- Pd5CoSi3 (#119): r2SCAN meta-GGA C33 293.1 GPa, C44 49.59 GPa, Poisson's ratio (Voigt–Reuss–Hill average) 0.351, polycrystalline longitudinal sound velocity 5.536 km/s, vt (polycrystal) 2.651 km/s, θD from the mean sound velocity 362.6 K
- FeLa2Ge4 (#38): HSE06 hybrid DFT theoretical bandgap energy 0.00 eV